LiMgLa₂Rh₂Si₄ (space group C222, no. 21) was studied in r2SCAN, where its average bond length from Li to its 4 closest atoms equals 2.462 Å.
The (112̄0) surface plane of BaPd₂Ge (space group R3̄m, no. 166) (13.1 Å thick layer) was studied in r2SCAN, where its density of states within about 0.2 eV of the Fermi energy equals 0.534 states/eV per atom.